When the Be2InGa3Sn2As8(120) surface [P2] is calculated with r²SCAN (remark: may be polar), the E_surf is 0.79 J m⁻².
When the Ge4Si5O18(103) surface [C2/c] is calculated with r²SCAN, the E_surf is 1.02 J m⁻².
When the RbCuHfS3(110) surface [Cmcm] is calculated with r²SCAN, the E_surf is 0.54 J m⁻².
When the NO2F(101) surface [Cmc21] is calculated with r2SCAN+rVV10, the E_surf is 0.18 J m⁻².